Calculated properties

monoclinic Cd2Hg4OSTe4 in C2 by r²SCAN -> ΔH_f -0.33 eV/atom